Computed values

formula & space group & functional & energy spacing of the two uppermost valence bands [eV] \\
\hline
CeVO4F & C2/m & r2SCAN meta-GGA & 0.22 \\